DFT results

ordered Mg0.6Cd0.4O (I4/mmm, tetragonal), +2.4% biaxial strain in the (100) plane by PET-OMAD-S (machine-learned potential) → energy relative to the unstrained structure 10.92 meV atom⁻¹, average in-plane normal stress (+ tensile, − compressive) 6.335 GPa
Ca2AsCl (P3m1, trigonal), +3% biaxial strain in the (0001) plane by DFT (PBEsol) → energy relative to the unstrained structure 10.06 meV atom⁻¹, average in-plane normal stress (+ tensile, − compressive) 1.852 GPa
ordered Sc0.5Al0.5N (C2/m, monoclinic), -0.8% biaxial strain in the (010) plane by DFT (LDA) → energy relative to the unstrained structure 2.148 meV atom⁻¹, average in-plane normal stress (+ tensile, − compressive) -4.547 GPa
cubic perovskite barium zirconate, -2.25% biaxial strain in the (001) plane by DFT (PBEsol) → energy relative to the unstrained structure 18.36 meV atom⁻¹, average in-plane normal stress (+ tensile, − compressive) -9.159 GPa
cubic rubidium hexabromostannate, +0.5% biaxial strain in the (110) plane by PET-OMat-S+D3(BJ) (machine-learned potential) → energy relative to the unstrained structure 0.144 meV atom⁻¹, average in-plane normal stress (+ tensile, − compressive) 0.135 GPa
FeCoPdNi (Pmmm, orthorhombic), +3% biaxial strain in the (100) plane by CHGNet 0.3.0 (machine-learned potential) → energy relative to the unstrained structure 3.771 meV atom⁻¹, average in-plane normal stress (+ tensile, − compressive) 1.472 GPa
W2TeO9 (P4/mmm), -1% biaxial strain in the (001) plane by DFT (PBEsol) → energy relative to the unstrained structure 5.919 meV atom⁻¹, average in-plane normal stress (+ tensile, − compressive) -6.741 GPa
ordered Ba0.5Ca0.5TiO3 (Amm2, orthorhombic), -1.5% biaxial strain in the (001) plane by DFT (r2SCAN) → energy relative to the unstrained structure 7.037 meV atom⁻¹, average in-plane normal stress (+ tensile, − compressive) -5.926 GPa
ordered Ge0.5Si2.5N4 (Pm, monoclinic), -1.5% biaxial strain in the (001) plane by MACE-MPA-0 (machine-learned potential) → energy relative to the unstrained structure 6.787 meV atom⁻¹, average in-plane normal stress (+ tensile, − compressive) -6.838 GPa
cubic cadmium selenide (F-43m, cubic), -1% uniaxial strain along [110] by MACE-MPA-0 (machine-learned potential) → energy relative to the unstrained structure 0.337 meV atom⁻¹, applied uniaxial stress (σ > 0 for tension) -0.357 GPa
C (Fd-3m), -1.5% uniaxial strain along [110] by SevenNet-0 (machine-learned potential) → energy relative to the unstrained structure 2.843 meV atom⁻¹, applied uniaxial stress (σ > 0 for tension) -10.81 GPa
ordered CuGa0.5Al0.5O2 (P-3m1, trigonal), +1% uniaxial strain along [11-20], other dimensions held by SevenNet-0 (machine-learned potential) → energy relative to the unstrained structure 0.781 meV atom⁻¹, applied uniaxial stress (σ > 0 for tension) 2.290 GPa